DFT results

formula & symmetry & theory & stabilisation energy of non-collinear magnetic order with respect to the lowest-energy collinear order [meV per magnetic atom] & energy lowering due to spin noncollinearity with the structure frozen [meV per magnetic atom] & energy gain of noncoplanar order over the lowest coplanar or collinear state [meV per magnetic atom] & energy gain of the lowest magnetic state found (collinear or noncollinear) over the trial's own order [meV per magnetic atom] & spin-spin angle θ_ij of the nearest noncollinear pair [deg] & net magnetization per magnetic atom after relaxation of the spin directions [Bohr magnetons] \\
\hline
TiCrIr2B2 & P-62m & r²SCAN & 12.9 & 21.2 & 0.0 & 12.9 & 120 & 0.00 \\